Computed values

r²SCAN+rVV10 shifted to the HSE06 gap run on CaIn₂As₂ [P6₃/mmc, hexagonal] finished: theoretical offset of the absorption onset above the band gap = 0.28 eV, direct optical absorption onset E_onset at 10 μm⁻¹ = 2.39 eV, coefficient of direct absorption for 589 nm light = 6.6 per μm, ideal solar conversion efficiency of a 0.5 micron thick PV cell without phonon-assisted absorption = 14.2 %
DFT (r2SCAN) run on ZrCu₃Ge₂ [C2/m, monoclinic] finished: optical dielectric constant (real part, 633 nm) = 4.4, imaginary part of the relative permittivity at 633 nm = 21
DFT (r2SCAN) run on Sr₃MoN₄ [Pmn2₁, orthorhombic] finished: VB1–VB2 splitting = 0.04 eV
DFT (r2SCAN) run on LuTiO₃Cl [C2/m, monoclinic] finished: principal component of the electric field gradient at the lutetium site = -23.8 ×10²¹ V/m², EFG asymmetry parameter η at the Lu site = 0.68, absolute value of eQV_zz/h at the lutetium nucleus = 2012 MHz, highest NQR transition frequency for Lu = 410 MHz, principal component of the electric field gradient at the titanium site = -2.76 ×10²¹ V/m², EFG asymmetry parameter η at the Ti site = 0.68